DFT results

At the r2SCAN level, rhombohedral Pd2CuSn4 (R-3m) (at p = 2 GPa) shows a volumetric change of -2.040 %.
At the r2SCAN level, hcp cadmium (at p = 6 GPa) (remark: doubtful: the k-mesh, or the interpolation on it, may be too coarse) shows a volumetric change of -10.85 %.
At the r2SCAN level, Ba2IrCu (R3m) (at 2 GPa) shows a volumetric change of -8.165 %.
According to PBEsol, tetragonal yttrium oxytelluride (Y2O2Te) (I4/mmm) (at p = 5 GPa) has a volumetric change of -5.118 %.
At the r2SCAN level, As2O3 (P31c) (at 5 GPa) shows a volumetric change of -16.09 %.
At the r2SCAN level, trigonal Fe7Al2 (P-3m1) (at p = 9 GPa) shows a volumetric change of -4.885 %.
According to r2SCAN, rhombohedral TiSi3C4 (R3m) (at p = 4 GPa) has a volumetric change of -1.839 %.
At the r2SCAN level, wurtzite beryllium sulfide (P63mc) (at p = 16 GPa) shows a volumetric change of -12.24 %.
At the r2SCAN+D3(BJ) level, 1T-hafnium diselenide (at p = 3 GPa) shows a volumetric change of -7.080 %.
At the HSE06 level, rhombohedral CdMg2S2Se (R3m) (at p = 2 GPa) shows a volumetric change of -3.337 %.
According to r2SCAN, tetragonal RhPdZnAl (P4mm) (at p = 12 GPa) has a volumetric change of -5.537 %.
According to r2SCAN+D3(BJ), 2H-WS2 (P63/mmc) (at 1.5 GPa) has a volumetric change of -2.765 %.
According to HSE06, tetragonal Ca4BiTe2Br (I4/mmm) (at p = 0.5 GPa) has a volumetric change of -1.434 %.
According to r2SCAN, KRbH2F4 (I422) (at 4 GPa) has a volumetric change of -9.810 %.
At the r2SCAN level, tetragonal BaCrNiAs2 (I-4m2) (at p = 16 GPa) shows a volumetric change of -15.52 %.
According to r2SCAN+rVV10, Ti3S2Te4 (P3m1) (at 2 GPa) has a volumetric change of -5.409 %.
According to r2SCAN, tetragonal Ba2TaSnO6 (P4/mmm) (at p = 16 GPa) has a volumetric change of -10.35 %.
At the r2SCAN level, Ga5P4Sb (R3m) (at 1.5 GPa) shows a volumetric change of -1.838 %.
According to HSE06, CsKH2I4 (I422) (at 1 GPa) has a volumetric change of -9.523 %.
At the r2SCAN level, tetragonal InAl2P3 (I-4m2) (at p = 4 GPa) shows a volumetric change of -4.289 %.
According to HSE06, tetragonal AgCuIn2Te4 (I-4) (at p = 1 GPa) has a volumetric change of -2.172 %.
According to HSE06, tetragonal Ba2CdWO6 (I4/m) (at p = 6 GPa) has a volumetric change of -4.072 %.
At the HSE06 level, stannite Cu2CdSnS4 (I-42m) (at 1.5 GPa) shows a volumetric change of -2.126 %.
At the r2SCAN level, rhombohedral ordered In0.5Al0.5N (R-3m) (at p = 2.5 GPa) shows a volumetric change of -1.079 %.
At the r2SCAN level, tetragonal CdSiN2 (I-42d) (at p = 6 GPa) shows a volumetric change of -2.888 %.
At the r2SCAN level, rhombohedral Sn2Ge3S2Se3 (R3m) (at p = 2 GPa) shows a volumetric change of -6.331 %.
At the r2SCAN+D3(BJ) level, rhombohedral zirconium disulfide (ZrS2) (R-3m) (at p = 1 GPa) shows a volumetric change of -2.906 %.
At the r2SCAN level, tetragonal NaMgAsO4 (I-4) (at p = 20 GPa) shows a volumetric change of -25.89 %.
At the PBEsol level, rutile tin dioxide (P42/mnm) (at p = 10 GPa) shows a volumetric change of -4.627 %.
According to r2SCAN, rhombohedral ZnGePAs (R3m) (at p = 2 GPa) has a volumetric change of -2.645 %.
According to r2SCAN, Pt7Ni2 (P-31m) (at 5 GPa) has a volumetric change of -1.923 %.
According to r2SCAN, tetragonal B4CO4 (I-4) (at p = 10 GPa) has a volumetric change of -3.468 %.